DFT results

r2SCAN run on Sr3Ca3Zn4Ga2 (P3m1) finished: ΔE_f = -0.3 eV per atom
SOGGA run on Cu₂ZnPbS₄ (Pmn2₁) (remark: doubtful: it includes the strain energy of another functional's geometry) finished: ΔE_f = -0.3 eV per atom
MACE-MPA-0 (machine-learned potential) run on FePd₄Co₂Pt₂ (C2/m) finished: ΔE_f = 0.0 eV per atom
mBEEF run on Ag₅Cu₃ (Pmm2) (remark: doubtful: it includes the strain energy of another functional's geometry) finished: ΔE_f = 0.1 eV per atom
LAK run on Zr₂Te₅S (Pm) (remark: doubtful: it includes the strain energy of another functional's geometry) finished: ΔE_f = -0.8 eV per atom
r²SCAN+SOC run on Y₅Au₄Al (P4/mmm) finished: ΔE_f = -0.9 eV per atom
PET-OMat-S (machine-learned potential) run on Li₂HgBr₄ (I-4) finished: ΔE_f = -1.2 eV per atom
r2SCAN run on Ag₁₀Te₄SeS (C2) finished: ΔE_f = 0.0 eV per atom
r2SCAN run on Ca₂Sn₂SeS₃ (I4/mmm) finished: ΔE_f = -1.4 eV per atom
r2SCAN run on La3CoGa3Sn2 (P-62m) finished: ΔE_f = -0.6 eV per atom
r2SCAN run on Fe₂Co₄SiGe₃ (Pmm2) (remark: doubtful: it includes the strain energy of another functional's geometry) finished: ΔE_f = -0.1 eV per atom
HSE06 run on Cr₂PdTe₆ (P-31m), two-dimensional crystal, thickness 1 layer (remark: doubtful: it includes the strain energy of another functional's geometry) finished: ΔE_f = -0.4 eV per atom
TM run on Sc₂Ag₂Ti₂Se₅S₃ (Cm) (remark: doubtful: it includes the strain energy of another functional's geometry) finished: ΔE_f = -1.2 eV per atom
r2SCAN run on Ba2CoB2O6 (C2/m) (remark: not the ground state) finished: ΔE_f = -2.6 eV per atom
r2SCAN run on Cs₂NiCl₅ (I4mm) finished: ΔE_f = -1.6 eV per atom
SevenNet-l3i5 (machine-learned potential) run on Ta3Nb4 (I4/mmm) finished: ΔE_f = 0.0 eV per atom
r²SCAN+rVV10 run on Ni₉Ga₃B₂C (P-3m1) (remark: doubtful: it includes the strain energy of another functional's geometry) finished: ΔE_f = -0.1 eV per atom
PBEsol run on YHg₃ (P6₃/mmc) finished: ΔE_f = -0.5 eV per atom
PET-OMAD-S (machine-learned potential) run on Sr₅Ga₂ (C2/c) finished: ΔE_f = -0.2 eV per atom
PET-OMAD-S (machine-learned potential) run on GaAlBAs2P (C2) finished: ΔE_f = -0.1 eV per atom
LDA run on Cu₄In₃Bi (Pmm2) (remark: doubtful: it includes the strain energy of another functional's geometry) finished: ΔE_f = 0.0 eV per atom
r2SCAN run on AgZnGaTe₃ (Cm) finished: ΔE_f = -0.4 eV per atom
PBEsol run on Y₃Sc₂InN₆ (Cmmm) finished: ΔE_f = -1.5 eV per atom
LDA run on CuAsSe₂ (Pna2₁) (remark: doubtful: it includes the strain energy of another functional's geometry) finished: ΔE_f = 0.1 eV per atom [lab value: CuAsSe2 (phase not stated): formation enthalpy -73.8 kJ/mol (298 K, EMF)]
HSE06 run on Zr₈C₃N₂ (C2/m) (remark: doubtful: it includes the strain energy of another functional's geometry) finished: ΔE_f = -1.1 eV per atom
PBEsol run on MgHg₄Se₂S₂Te (C2) finished: ΔE_f = -0.4 eV per atom
r2SCAN run on chalcopyrite CdSnSb₂ finished: ΔE_f = -0.1 eV per atom
HSE06 run on Mo₂Ru₄CuAl (R-3m) (remark: doubtful: it includes the strain energy of another functional's geometry) finished: ΔE_f = -0.3 eV per atom
r²SCAN+SOC run on Y₄SnTe₄ (C2/m) (remark: doubtful: it includes the strain energy of another functional's geometry) finished: ΔE_f = -1.5 eV per atom
PET-OMat-S (machine-learned potential) run on Hf₅TiPdSb (Pmm2) finished: ΔE_f = -0.3 eV per atom
MACE-MPA-0 (machine-learned potential) run on Ba₃Sr₃SnGeO₂ (R-3m) finished: ΔE_f = -1.4 eV per atom
LDA run on CaC₁₂ (P6/mmm) (remark: doubtful: it includes the strain energy of another functional's geometry) finished: ΔE_f = 0.0 eV per atom